{"formula": "Mg2Cd3S4Se", "sg": "Imm2", "xc": "PET-MAD-S 1.6 (machine-learned potential)", "formation energy from the elements [eV atom⁻¹]": -1.08}
{"formula": "InZnTi", "sg": "P63/mmc", "xc": "MACE-MPA-0 (machine-learned potential)", "formation energy from the elements [eV atom⁻¹]": -0.09}